Calculated properties

We ran r²SCAN+rVV10 on the (001) surface of Sc2Rh3Bi [P4/mmm] and found that its work function is 4.1 eV.